## tetragonal ordered Sr$_{0.5}$Ca$_{0.5}$RuSi [P4mm, no. 99]
HSEsol results
mean atomic volume: 21.1 A^3/atom